Q: What does PBEsol ΔSCF on r²SCAN+rVV10 geometries give for a Y atom (in C10H10Y; bonded to 10 C, and to 2 O of the surface) of the adsorbed product of the step O-H* + YCp3 → O-Y(C5H5)2* + CpH on (101) face of alpha-cristobalite SiO2 carrying 4.9 hydroxyls per square nanometre as single silanols (θ = 0.61 nm⁻²) (remark: its lab check passed, but had no case like this; its calibration, in a metal, may not carry over; the product may have lower forms; less sure for a transition metal in a compound)?
A: The core-level Y 3d5/2 binding energy (from the vacuum level of the adsorbate-free surface, calibrated to one measured line) is 162.19 eV.